We ran MACE-MPA-0 (machine-learned potential) on ordered Mg0.75Hg0.25O (Cmmm) and found that its lowest optical-branch frequency at the BZ center (negative for an imaginary mode) is 87.44 cm⁻¹.
We ran r2SCAN+D4 on trigonal Te (P3_121) (+1% (0001) biaxial strain) and found that its lowest optical-branch frequency at the BZ center (negative for an imaginary mode) is 85.95 cm⁻¹.
We ran PBEsol on ordered In0.5Ga0.5P (P3m1) (+1.6% (0001) biaxial strain) (remark: doubtful: the pseudopotential, basis or grid may have caused an error) and found that its lowest optical-branch frequency at the BZ center (negative for an imaginary mode) is 60.06 cm⁻¹.
When SnSi3 (P-4m2) (+2.25% uniaxial strain along [110]) is calculated with GFN1-xTB (tight binding), the lowest optical-branch frequency at the BZ center (negative for an imaginary mode) is 74.15 cm⁻¹.
When 4H-Ag (P63/mmc) (+1.5% uniaxial strain along [1-100], other dimensions held) is calculated with MACE-MPA-0 (machine-learned potential), the lowest optical-branch frequency at the BZ center (negative for an imaginary mode) is 44.42 cm⁻¹.
We ran MACE-MPA-0 (machine-learned potential) on CTiO4 (I4_1/amd) and found that its lowest optical-branch frequency at the BZ center (negative for an imaginary mode) is 124.0 cm⁻¹.
We ran PBEsol on CuAlTi2O6 (R3) (-0.75% (0001) biaxial strain) and found that its lowest optical-branch frequency at the BZ center (negative for an imaginary mode) is 92.37 cm⁻¹.
We ran PBE on ZnSnSb2 (P-4m2) and found that its lowest optical-branch frequency at the BZ center (negative for an imaginary mode) is 42.16 cm⁻¹.
We ran optB88-vdW on half-Heusler YPtBi (uniaxial [111] strain of -2%) and found that its lowest optical-branch frequency at the BZ center (negative for an imaginary mode) is 114.0 cm⁻¹.
We ran PBE on CuPt-ordered Al0.5Ga0.5As and found that its lowest optical-branch frequency at the BZ center (negative for an imaginary mode) is 66.23 cm⁻¹.
When NbSi5C6 (P3m1) is calculated with PET-OMat-S (machine-learned potential), the lowest optical-branch frequency at the BZ center (negative for an imaginary mode) is 84.03 cm⁻¹.
When IrCuAl2 (P4/mmm) (at 8 GPa) is calculated with PET-MAD-S 1.6 (machine-learned potential), the lowest optical-branch frequency at the BZ center (negative for an imaginary mode) is 133.2 cm⁻¹.
When In3AsSb2 (Imm2) (uniaxial [100] strain of -1.5%) is calculated with MACE-MPA-0 (machine-learned potential), the lowest optical-branch frequency at the BZ center (negative for an imaginary mode) is 44.83 cm⁻¹.
When PbZrO2Se (P4/mmm) (at 5 GPa) is calculated with MACE-MPA-0 (machine-learned potential), the lowest optical-branch frequency at the BZ center (negative for an imaginary mode) is -157.7 cm⁻¹.
We ran PBE on ordered Si0.5Ge0.25Sn0.25 (P3m1) and found that its lowest optical-branch frequency at the BZ center (negative for an imaginary mode) is 62.95 cm⁻¹.
When ordered Ge0.75Sn0.25 (P6_3mc) is calculated with PBE, the lowest optical-branch frequency at the BZ center (negative for an imaginary mode) is 38.15 cm⁻¹.
When cubic SrTiO3 (Pm-3m) (-1.5% uniaxial strain along [111]) is calculated with LDA, the lowest optical-branch frequency at the BZ center (negative for an imaginary mode) is 66.42 cm⁻¹ and the average high-frequency dielectric constant is 6.362. Experiment gives unstrained SrTiO3 (Pm-3m) an electronic permittivity of 6.2 (square of refractive index).
When W3Al (Pm-3n) is calculated with LDA, the lowest optical-branch frequency at the BZ center (negative for an imaginary mode) is 127.3 cm⁻¹.
When HfRe2 (P6_3/mmc) ((0001) in-plane biaxial strain of +1.5%, no out-of-plane cell relaxation) is calculated with r²SCAN, the lowest optical-branch frequency at the BZ center (negative for an imaginary mode) is 67.84 cm⁻¹.
We ran PBEsol on CoCu2 (I4/mmm) and found that its lowest optical-branch frequency at the BZ center (negative for an imaginary mode) is 155.5 cm⁻¹.
We ran MACE-MPA-0 (machine-learned potential) on Ba3HfNb2O9 (P4/mmm) and found that its lowest optical-branch frequency at the BZ center (negative for an imaginary mode) is 59.48 cm⁻¹.
When Mg4CdZnO6 (P2/m) is calculated with SevenNet-0+D3(BJ) (machine-learned potential), the lowest optical-branch frequency at the BZ center (negative for an imaginary mode) is 113.6 cm⁻¹.
When tetragonal SrHfO3 (I4/mcm) is calculated with PBE, the lowest optical-branch frequency at the BZ center (negative for an imaginary mode) is -76.67 cm⁻¹, the average high-frequency dielectric constant is 4.369, the orientationally averaged refractive index in the long-wavelength limit is 2.090 and the birefringence Δn (n_e − n_o) is 0.029.
When Zr3Ti5Si8 (Pmm2) is calculated with PET-OMAD-S (machine-learned potential), the lowest optical-branch frequency at the BZ center (negative for an imaginary mode) is -92.30 cm⁻¹.
When YSc2N3 (P-3m1) is calculated with PW91, the lowest optical-branch frequency at the BZ center (negative for an imaginary mode) is 146.4 cm⁻¹.
When AlP (P6_3mc) (at 10 GPa) is calculated with LDA, the lowest optical-branch frequency at the BZ center (negative for an imaginary mode) is 75.34 cm⁻¹ and the average high-frequency dielectric constant is 8.422. Measurements on AlP (cubic, F-43m) at ambient pressure find an electronic permittivity of 7.4.
We ran GFN1-xTB (tight binding) on zinc-blende Si0.5Ge0.5 (F-43m) ((001) in-plane biaxial strain of -2.25%, no out-of-plane cell relaxation) and found that its lowest optical-branch frequency at the BZ center (negative for an imaginary mode) is 360.2 cm⁻¹.
When CsLiTa2O6 (Pmm2) is calculated with MACE-MPA-0 (machine-learned potential) (remark: doubtful: it relaxed to a cell whose proportions differ from the given one's by over 8%), the lowest optical-branch frequency at the BZ center (negative for an imaginary mode) is 52.75 cm⁻¹.
When chalcopyrite CuGaSe2 (I-42d) (-0.5% uniaxial strain along [110]) is calculated with MACE-MPA-0 (machine-learned potential), the lowest optical-branch frequency at the BZ center (negative for an imaginary mode) is 64.36 cm⁻¹.
We ran MACE-MPA-0 (machine-learned potential) on Ca4SeTe3 (P-4m2) and found that its lowest optical-branch frequency at the BZ center (negative for an imaginary mode) is 24.33 cm⁻¹.
We ran PET-OMat-S+D3(BJ) (machine-learned potential) on ordered ZnS0.5Se0.5 (P3m1) and found that its lowest optical-branch frequency at the BZ center (negative for an imaginary mode) is 43.42 cm⁻¹.
We ran Stillinger-Weber (force field) on Hg2SSe (Cm) and found that its lowest optical-branch frequency at the BZ center (negative for an imaginary mode) is 47.16 cm⁻¹.